First-principles data

r2SCAN+rVV10 gives InAsS3 in Cmc21 a quadrupole coupling size (As) of 58.8 MHz and a highest NQR line (As) of 30.0 MHz.

r²SCAN predicts that Ir₅Ti in Cmmm, No. 65 has a permittivity at 633 nm (ε1) of -4.7 and a permittivity at 633 nm (ε2) of 41.

r²SCAN predicts that Ni₈Ge₂B₃ in Pmmn, No. 59 has an electrons per atom (filled shells, Ni 3d) of 8.8, a band centre from the Fermi level (filled shells, Ni 3d) of -2.42 eV, an electrons per atom (filled shells, Ge 4s) of 1.5, a band centre from the Fermi level (filled shells, Ge 4s) of -9.97 eV, an electrons per atom (filled shells, Ge 4p) of 3.1 and a band centre from the Fermi level (filled shells, Ge 4p) of -4.75 eV.

r2SCAN+rVV10 predicts that Ag₃La₄Sb₈ in I4̄2m, No. 121 has a mean interband ε2 from 800 to 2500 nm of 17.

r²SCAN predicts that Nb₃B₂S in P6₃/mmc, No. 194 has a plasma frequency of 4.25 eV, a rms Fermi velocity of 5.01 ×10⁵ m/s, a resistivity times mean free path of 14.9 ×10⁻¹⁶ Ω m², a lowest plasma frequency of 4.08 eV, a highest plasma frequency of 4.34 eV and a resistivity times mean free path along best axis of 14.6 ×10⁻¹⁶ Ω m².

r2SCAN+rVV10 gives Tl₅PS₄Br₂ in Amm2, No. 38 an electron mass (along b) of 0.30 m_e, an electron mass (along a) of 0.47 m_e and an electron mass (along c) of 0.84 m_e.

r2SCAN+rVV10 gives Ca₃SbP in Cmcm, No. 63 a hole mass (along a) of 0.17 m_e, a hole mass (along c) of 18 m_e and a hole mass (along b) of 21 m_e.

r2SCAN+rVV10 shifted to the HSE06 gap predicts that Np₃CdCs₂S₈ in Cm, No. 8 has a refractive index at long wavelengths of 2.16, an electronic permittivity of 4.69, a refractive index at 589 nm of 2.33, a birefringence at long wavelengths of 0.232, a birefringence at 589 nm of 0.365 and an onset of direct absorption at 1 per μm of 2.38 eV.

r2SCAN+rVV10 predicts that C₁₅H₁₄N₂O₂S in P1̄, No. 2 has a volume of 9.8 Å³/atom.

r²SCAN gives K2Li2HfS4 in C2/m an energy above hull of 0.0 meV/atom, a cohesive energy of 4.22 eV/atom, a density of 3.45 g/cm³ and a formation energy with spin-orbit coupling of -1.659 eV/atom.

r²SCAN gives Pd₅Y₃Si in Imma, No. 74 an interband ε2 (0.5 eV) of 80, an interband ε2 (0.75 eV) of 51, an interband ε2 (1 eV) of 31, an interband ε2 (1.25 eV) of 24, an interband ε2 (1.5 eV) of 20 and an interband ε2 (2 eV) of 15.

r²SCAN predicts that RhNi₄La₂Ge₃ in P4̄m2, No. 115 has a plasma frequency of 3.68 eV, a rms Fermi velocity of 3.28 ×10⁵ m/s, a resistivity times mean free path of 12.5 ×10⁻¹⁶ Ω m², a lowest plasma frequency of 2.12 eV, a highest plasma frequency of 4.25 eV and a resistivity times mean free path along best axis of 9.53 ×10⁻¹⁶ Ω m².